First-principles data

PBEsol predicts that CuPt-ordered In2AsSb [R3m] has a formation energy of -0.11 eV per atom. PET-MAD-S 1.6 (machine-learned potential) gives WTaGe2Si2 [P4mm] a formation energy of -0.14 eV per atom. rev-vdW-DF2 gives PbSiP2 [R3m] a formation energy of 0.07 eV per atom. PBE predicts that Co4GeSi [P-6m2] has a formation energy of -0.22 eV per atom. PBEsol gives Sc6GaN7 [C2/m] a formation energy of -1.77 eV per atom. PBEsol gives NbTiN2 [P4/mmm] a formation energy of -1.58 eV per atom. WC predicts that Mg6SnO7 [R-3m] (remark: doubtful: it includes the strain energy of another functional's geometry) has a formation energy of -2.62 eV per atom. PBEsol predicts that C14 CaMg2 has a formation energy of -0.12 eV per atom. Experimentally, CaMg2 (P63/mmc) has a formation enthalpy of -39.3 kJ/mol. TPSS predicts that Re2MoO9 [Cmmm] (remark: doubtful: it includes the strain energy of another functional's geometry) has a formation energy of -1.60 eV per atom. r2SCAN predicts that InBi [Pmmn] has a formation energy of 0.00 eV per atom. PBE+D3(BJ) gives TaW2MoS8 [P3m1] a formation energy of -1.01 eV per atom. SevenNet-0 (machine-learned potential) gives Zr6Al2CO [C2/m] a formation energy of -0.90 eV per atom. revTPSS gives IrBi2 [P21/c] (remark: doubtful: it includes the strain energy of another functional's geometry) a formation energy of 0.02 eV per atom. SevenNet-l3i5 (machine-learned potential) predicts that an isolated sheet of InGaO2 has a formation energy of -1.19 eV per atom. PET-OMAD-S (machine-learned potential) predicts that Cd2Hg3ZnTe6 [P3m1] (P3m1 configuration, 10% heteroatomic pairs) has a formation energy of -0.25 eV per atom. r2SCAN gives A15 V3Si a formation energy of -0.50 eV per atom. Experiment gives V3Si (Pm-3n) a formation enthalpy of -150.62 kJ/mol (298 K). LDA gives CrZrCN [R3m] (remark: not the ground state; doubtful: it includes the strain energy of another functional's geometry) a formation energy of -0.99 eV per atom. PBEsol predicts that Ru2Co3Ni3 [P-4m2] has a formation energy of 0.15 eV per atom. PET-OMat-S (machine-learned potential) gives HfSnS4 [P21/m] a formation energy of -0.82 eV per atom. vdW-DF gives BiTi2SbO6 [Cm] a formation energy of -2.24 eV per atom. PBE gives Hf3TiO8 [Pmm2] a formation energy of -3.35 eV per atom. MS2 gives Mn2Al2PbSn [P4mm] (remark: doubtful: it includes the strain energy of another functional's geometry) a formation energy of 0.00 eV per atom. MS2 predicts that Ti3Co3Ge2Si [P-62m] (remark: doubtful: it includes the strain energy of another functional's geometry) has a formation energy of -0.68 eV per atom. LDA predicts that Hf3NbS8 [I-42m] (remark: doubtful: it includes the strain energy of another functional's geometry) has a formation energy of -1.29 eV per atom. PW91 predicts that Li2TaNbO6 [C2/m] (remark: doubtful: it includes the strain energy of another functional's geometry) has a formation energy of -2.65 eV per atom. PBE gives Ti2N2O [Cmc21] (remark: doubtful: it includes the strain energy of another functional's geometry) a formation energy of -1.84 eV per atom. r2SCAN gives GaBSb2 [P3m1] (remark: doubtful: it includes the strain energy of another functional's geometry) a formation energy of 0.22 eV per atom. r2SCAN predicts that TiWO5 [I4mm] (remark: doubtful: it includes the strain energy of another functional's geometry) has a formation energy of -2.57 eV per atom. PBEsol predicts that Au2AgIn [P3m1] has a formation energy of 0.00 eV per atom. r2SCAN+rVV10 predicts that SnWSe4 [P2/m] (remark: doubtful: it includes the strain energy of another functional's geometry) has a formation energy of -0.33 eV per atom. r2SCAN predicts that ZnFeNiO4 [Imma] (remark: doubtful: it includes the strain energy of another functional's geometry) has a formation energy of -1.41 eV per atom. r2SCAN predicts that AlGa2N3 [P3m1] has a formation energy of -0.96 eV per atom.